Within PBEsol ΔSCF on HSE06 geometries, a Si atom (bonded to 1 O at 1.62 Å, 1 N at 1.75 Å and 2 Si at 2.30 to 2.38 Å; 1.8 Å from the defect's centre; 0.8 Å into the Si from the interface) at an N dangling bond (backed by two Si) (charge 0; spin moment 1 μB; 0.2 Å into the Si from the interface) in a stack of nitrided SiO2 on Si(110) (remark: atoms' shifts narrowly missed their lab check; one small model of the interface; the mean of any spin-split line; the defect has rebonded away from its first site; the frozen core made Si's shifts 12% too large in test molecules) is found to have a Si 2p core-level shift relative to the same atom in the defect-free structure of 0.71 eV.